Task: estimate the GFN1-xTB (tight binding) result for tetragonal ordered Ge0.125Si0.875 in I-42m (on the lattice of SnSi7).
Answer: average electron effective mass 0.38 m0

Q: What does LAK give for a sheet of ordered Sn0.5Ge0.5Se (remark: doubtful: the k-points may have missed a band edge, or a crossing of bands)?
A: The average electron effective mass is 1.04 m0.